Calculated properties

SnSTe, atomically thin sheet by DFT-PBEsol => N(E) within ~0.2 eV of EF 0.283 states/eV per atom